DFT results

Ca3Sr2Ba2 (P-1) by PET-OMAD-S (machine-learned potential) → formation energy from the elements 0.03 eV atom⁻¹
NiCu3O6 (Cmmm), Cl substituting for O (4-fold site), 1 in 18 by PBEsol+DMFT → long-time d-shell moment in the paramagnet (maximum over sites) 1.121 Bohr magnetons, largest instantaneous d-shell moment m_inst 1.484 Bohr magnetons